Computed values

Formula  System  Method  Remark  per-cell infrared absorption intensity for light polarized normal to the surface [km/mol]
hydroxylated (101) face of α-cristobalite SiO2 with 4.9 OH nm⁻² present as single silanols  band of the bend of CH bonded to two C (the 4th highest in wavenumber of 8 such; 2 modes per cell) at the reacting site after the step O-H* + SiPh(OMe)3 → O-SiPh(OMe)2* + MeOH, 1.6 nm² cell  rev-vdW-DF2  not checked against measurements; the product may have lower forms  2.0